First-principles data

compound & symmetry & system & method & remark & result \\
\hline
tetragonal ScZrGe (scandium zirconium germanide) & P4/nmm & - & r²SCAN & - & volume 20.9 Å³ per atom \\
Ta3V3Rh2 & R32 & - & optB88-vdW & doubtful: it includes the strain energy of another functional's geometry & formation energy -0.30 eV per atom \\
TiAuAl & I4mm & - & r²SCAN+rVV10 & doubtful: it includes the strain energy of another functional's geometry & formation energy -0.47 eV per atom \\
Zr6Al2P & P-62m & (10-10) surface, 19.5 Å film & DFT-LDA & - & density of states within about 0.2 eV of the Fermi level 0.993 states/eV per atom \\
tetragonal Al2SiTe & I-42d & Ge_Al center, on 1 of 16 sublattice sites & DD-r²SCANH & doubtful & computed widest gap near the Fermi level 0.793 eV; net spin moment of the cell 0.500 μB; largest spin moment on one atom 0.108 μB \\
double perovskite strontium cobalt tungstate(1 0 0) surface & I4/m & 11.0-Å-thick slab & r²SCAN & not the ground state & mean distance to the nearest neighbour 1.990 Å; distance between the film's outermost nuclei 11.00 Å; shortest distance between two atoms 1.766 Å \\
orthorhombic In2AlBSb4 & Pmm2 & - & HISS+SOC & - & computed widest gap near the Fermi level 0.439 eV; computed gap between filled and empty levels 0.439 eV \\
orthorhombic Hf4C3O & Cmmm & N_C center (site 1 of 2), on 1 of 12 sublattice sites & HSE & - & substitution energy -1.23 eV \\
rhombohedral intermetallic Ti2W3(0001) surface & R-3m & 9.1-Å-thick slab & TM & - & computed band gap 0.00 eV \\
trigonal intermetallic WCo4Al(10-10) surface & P-3m1 & 8.0-Å-thick slab & r²SCAN & - & density of states within about 0.2 eV of the Fermi level 0.846 states/eV per atom; spin polarisation near the Fermi level -31.36 %; largest spin moment on one atom 1.972 μB \\
PdNiGe & P31m & Sn substituting for Ge (next to 6 Ni and 3 Pd), 1 in 9 & MS1 & - & density of states within about 0.4 eV of the Fermi level 0.321 states/eV per atom \\
Ti2C (dititanium carbide) & - & (100) thin film, approximately 10 Å thick, with Ta on the outermost Ti sites & HISS & - & work function 3.57 eV \\
tetragonal ordered Hf2Ni2AlSb0.5As0.5 & I-4 & - & PET-OMat-S (machine-learned potential) & - & volume 17.5 Å³ per atom \\
AgGaTe2 & P-4m2 & Mg substituting for Ag, 1 in 8 & HSE & - & substitution energy -0.71 eV \\
rhombohedral Ga4Al3N7 (gallium aluminum nitride) & R3m & O_N center (site 1 of 7), x_O = 14.3% & HSE & - & computed widest gap near the Fermi level 1.428 eV; computed gap between filled and empty levels 0.000 eV \\
monoclinic In2TiF6 (indium titanium fluoride) & C2/m & (0 1 0) face, 7.5-Å-thick slab & HSE & - & computed smallest direct gap 2.834 eV \\
rhombohedral RaB2SnO6 & R-3 & S_O center, on 1 of 18 sublattice sites & DD-r²SCANH & - & computed widest gap near the Fermi level 6.246 eV; computed gap between filled and empty levels 6.246 eV \\
Ni3SiGe3 & Cm & - & r²SCAN & - & density of states within about 0.4 eV of the Fermi level 0.336 states/eV per atom; energy of mixing from Ni3Si4 and Ni3Ge4 in the R-3m structure -2.706 meV/atom \\
triclinic Cs2Hg3I8 (cesium mercury iodide) & P1 & Tl_Cs center, on 1 of 4 sublattice sites & N12 & doubtful: it includes the strain energy of another functional's geometry & substitution energy 1.94 eV \\
orthorhombic HfZrMn3Ge4 (hafnium zirconium manganese germanide) & Fmm2 & - & DFT-LDA & doubtful: it includes the strain energy of another functional's geometry & energy of mixing from Hf2Mn3Ge4 and Zr2Mn3Ge4 in the Fmmm structure -0.096 meV/atom \\
Y4C2Te & - & (11-20) thin film, ~7 Å thick, indexed on the ordered crystal's axes, outermost Te replaced by S & HSE12s+SOC & doubtful & work function 2.62 eV \\
cubic RuRhAlSi (ruthenium rhodium aluminum silicide) & F-43m & (1 1 0) face, 4.2-Å-thick slab & GGA-PBEsol & doubtful & density of states within about 0.2 eV of the Fermi level 0.753 states/eV per atom \\
monoclinic ordered In0.6Ga0.4As0.4Sb0.6 & C2 & N_As center (next to 4 In), on 1 of 6 sublattice sites & r²SCAN & - & substitution energy 1.70 eV \\
hexagonal Ta3FeS6 (tantalum iron sulfide) & P6_322 & Mn_Fe center, on 1 of 4 sublattice sites & PBEsol+DMFT & - & largest lasting moment of a d shell in the paramagnet 4.112 μB; largest instantaneous moment of a d shell 4.194 μB \\